First-principles data

CaPdAuGa2 [P4/nmm] was studied in DFT-PBEsol, where its K0 equals 80 GPa. Within PET-MAD-S 1.6 (machine-learned potential), FrAgS [Cmcm, #63] is found to have a K0 of 12 GPa. Within DFT-r2SCAN, Co2NiAl3 [Cmmm, #65] is found to have a K0 of 178 GPa. Within SevenNet-0 (machine-learned potential), CaPdMnGe2 [I-4m2] is found to have a K0 of 68 GPa. Within PET-OMat-S (machine-learned potential), Ti2CoNiSi2 [Pmc21, #26] is found to have a K0 of 169 GPa. Ag3Cu3Pt [Cmcm, #63] was studied in MACE-MPA-0 (machine-learned potential), where its K0 equals 110 GPa. Within DFT-PBEsol, Ir8Pt [I4/mmm, #139] is found to have a K0 of 374 GPa. Ba3Hf3As5P [Cm, #8] was studied in DFT-r2SCAN, where its K0 equals 70 GPa. Within DFT-PBEsol, BaPb2S3 [P-3m1, #164] is found to have a K0 of 55 GPa. Zn3Cd5Hg2Se2Te8 [Pm, #6] was studied in Stillinger-Weber (force field), where its K0 equals 48 GPa. PtPdIn [C2/m, #12] was studied in PET-OMat-S (machine-learned potential), where its K0 equals 148 GPa. Sr2Cu2Zn [Immm, #71] was studied in PET-OMat-S (machine-learned potential), where its K0 equals 30 GPa.